Calculated properties

Within PBE+D3, AlAs5Ga4 (I-4, tetragonal) is found to have an enthalpy of formation of -0.4 eV/atom.
PtNiSi2 (Pmc21) (+2.4% biaxial strain in the (010) plane) was studied in SCAN (remark: doubtful: the average over energy may be far from the value at the Fermi level itself, and can even change the other way), where its density of states within about 0.4 eV of the Fermi energy equals 0.262 states/eV per atom.